Calculated properties

formula & symmetry & case & functional & remark & result \\
\hline
amorphous InGaZnO4 of low density (4.75 g/cm³) & - & O atom (bonded to 1 Ga and 2 Zn; to 1 In, 1 Ga and 2 Zn without the defect; 3.61 Å from the defect) at interstitial H (charge -1; as a hydroxyl; nearest metals Ga at 2.3 Å, Zn at 2.5 Å, Ga at 2.7 Å, Ga at 2.8 Å and Zn at 3.0 Å) & r2SCAN & such values missed their lab check; a learned potential made the glass; it may ionize in a larger cell; metals trap two of the electrons, and in HSE06 such forms are almost never as stable as charge +1; includes a lasting rearrangement of the glass & ¹⁷O quadrupole coupling C_Q (eQV_zz/h) 3.04 MHz; electric field gradient asymmetry parameter 0.72 \\
initially unpassivated, dimerized silicon (100) in the buckled p(2×2) structure, after adsorbing 8.5 chlorine atoms per nm² & - & reaction HCl(g) → Cl(surface) + 1/2 H2(g), simulation cell with a 1.18 nm² cross-section parallel to the surface & HSE06//r2SCAN+rVV10 & r2SCAN+rVV10 missed its lab check on metals; a rebuilt layer, which a real surface needn't reach & mean reaction energy between zero coverage and this coverage -1.28 eV \\
cleavage of chlorine from surface-bound Nb(CH3)3Cl, with Nb(CH3)3 and Cl both staying adsorbed, on NbSi2(10-12) terminated by silicon & - & - & harmonic transition-state theory on RPBE//rev-vdW-DF2 & the barrier may be far too high, as the path may not begin at the reactant's lowest pose & decadic logarithm of the forward rate coefficient in s⁻¹ at 200 °C 6.4; decadic logarithm of the forward rate coefficient in s⁻¹ at 300 °C 7.4; decadic logarithm of the forward rate coefficient in s⁻¹ at 400 °C 8.2 \\
gas-phase dissociative ionization e⁻ + MoCp2Me2 → MoCp2Me⁺ + CH3 + 2 e⁻ & - & - & r2SCAN-D4//ωB97X-D3(BJ) & not checked against measurements; a ground state's spin is unsure & thermochemical threshold E_th(0 K) 7.46 eV \\
cubic TiN & Fm-3m & Al diffusion by exchange with a vacancy, N-site substitutional–vacancy pair, vacancy also on the N site & RPBE on r2SCAN geometries & the same calculation in r2SCAN missed its lab check & diffusion activation energy at constant vacancy concentration 1.75 eV \\
amorphous In-Ga-Zn oxide (In:Ga:Zn = 5:1:6) & - & O atom (neighbours Zn at 1.96 Å (which has 4 O), In at 2.10 Å (4 O), In at 2.16 Å (6 O), Ga at 2.19 Å (5 O); 3.34 Å from the defect) at an O vacancy (charge +1; the missing O was bonded to 1 In and 3 Zn; nearest metals Zn at 1.8 Å, In at 2.0 Å, Zn at 2.5 Å, Zn at 2.8 Å and Zn at 3.7 Å) & HSE06 on r2SCAN geometries & not checked against measurements; a learned potential made the glass; it may ionize in a larger cell; this form is never the stable one in HSE06 & oxygen-17 isotropic hyperfine coupling (HFC) -60.0 MHz; principal value of A(¹⁷O) with the smallest magnitude -39.0 MHz; intermediate-magnitude principal value of the ¹⁷O hyperfine tensor -40.0 MHz; ¹⁷O hyperfine principal value (largest in magnitude) -101 MHz \\
α-quartz SiO2 & - & Si-site Nb & r2SCAN & - & nearest-neighbour Nb–O distance, charge state -2 1.83 Å; magnitude of the Nb displacement from its lattice site for defect charge -2 0.67 Å \\
gas-phase reaction Rh(Me-amd)(cod) + H2 → RhH(cod) + HMe-amd & - & Me-amd: N,N'-dimethylacetamidinato, cod: 1,5-cyclooctadiene & ωB97M(2)//PBE0-D3(BJ) & not checked against measurements; the saddle lies below the separated products; oxidative addition wasn't searched & enthalpy of activation, ΔH‡, at T = 298 K for a single step, with separated reactants as the zero of enthalpy 74.9 kJ/mol \\
initially bare Pt(110), after adsorbing 9.2 Cl per nm² & - & removal of one surface atom as PtCl2(g), 0.87 nm² cell & rev-vdW-DF2//r2SCAN+rVV10 & not checked against measurements; an upper bound & E_removal (easiest site found, any ligands from the surface) 3.28 eV \\
gas-phase ion-pair formation e⁻ + NHtBu → (CH3)2CNH⁺ + CH3⁻ + e⁻ & - & parent molecule: tert-butylaminyl radical & r2SCAN-D4//ωB97X-D3(BJ) & not checked against measurements & thermochemical threshold E_th(0 K) 9.47 eV \\
surface reaction H2* + I* → HI* + H* on the Mo(111) surface & - & - & RPBE//rev-vdW-DF2 & not checked against measurements & ΔE_rxn (species adsorbed separately) 1.55 eV \\
the gas-phase dissociation CH2CN → CH2C + N & - & parent molecule: cyanomethyl radical & CCSD(T)//ωB97X-D3(BJ) & not checked against measurements & BDE(0 K) 6.29 eV \\
adsorbed CH2CHCH2 on the Co/Si-terminated (100) surface of CoSi & - & 1.17 nm² of surface per periodic cell & rev-vdW-DF2 & - & work function at a coverage of 3.4 per nm² 4.07 eV; layer-averaged Bader charge of the adsorbates at a surface density of 3.4 nm⁻² -0.75 e; work function at a coverage of 4.3 per nm² 4.04 eV; layer-averaged Bader charge of the adsorbates at a surface density of 4.3 nm⁻² -0.75 e; work function at a coverage of 5.1 per nm² 4.08 eV; layer-averaged Bader charge of the adsorbates at a surface density of 5.1 nm⁻² -0.76 e \\
gaseous GaCl2(PH3)⁺ & - & singlet, cation of: dichloro(phosphine)gallium & ωB97X-D3(BJ) & - & energy of zero-point vibrations 0.830 eV; max. harmonic vib. freq. 2567 cm^-1 \\
O vacancy in an Mo(110)/monoclinic HfO2(010)/Mo(110) stack with 5.6 more O per nm² & - & in monoclinic HfO2, 4.4 Å from the outermost electrode layer at interface 1, site with 4 Hf nearest neighbours, areal density 9.4×10¹³ cm⁻² & r2SCAN & one site in one model & change in the electrode's Bader electron count caused by the defect 0.01; d_min(Hf–Hf) across the vacancy 3.35 Å \\
(Sc, F)-codoped Pbcn HfO2 with 3.12% of the cations replaced by Sc and 1.56% of the anions by F & - & zero external stress, random alloy modelled by one Hf31ScO63F SQS & r2SCAN+rVV10 & - & mean Sc charge state from Bader partitioning, positive for electron loss 2.15 e; mean Hf charge state from Bader partitioning, positive for electron loss 2.74 e; mean O charge state from Bader partitioning, positive for electron loss -1.37 e; mean F charge state from Bader partitioning, positive for electron loss -0.82 e \\